Task: estimate the r2SCAN+U result for MnNiF₆ in R-3 (at 300 kelvin).
Answer: lattice thermal conductivity 9.4 W/(m K), isotopically pure lattice thermal conductivity 9.4 W/(m K), lattice thermal conductivity in 100 nm grains 6.6 W/(m K), lattice thermal diffusivity 3.3 mm²/s, isochoric heat capacity 2.89 MJ/(m³ K) and heat capacity weighted anharmonic linewidth percent of frequency 1.9

Task: estimate the DFT-HSE06 result for the Ca 2p3/2 level in cubic pyrochlore calcium pyrotantalate.
Answer: binding energy from the valence band top 343.39 eV

Task: estimate the DFT-r2SCAN result for fluorite-type NbH2 in Fm-3m (remark: without LO-TO splitting).
Answer: top optical phonon 1291 cm-1

Task: estimate the r2SCAN+U result for Mn₃YSr₂O₈ in P4/mmm.
Answer: rms displacement along one axis at 0 K (Sr) 0.041 Å, rms displacement along one axis at 0 K (Y) 0.036 Å, rms displacement along one axis at 0 K (Mn) 0.036 Å and rms displacement along one axis at 0 K (O) 0.060 Å